Computed values

According to PBEsol, Si: silicon with 1 Al and 1 F added, in charge state +1, structure a33fa4 has an energy referenced to the starting point of -0.31 eV.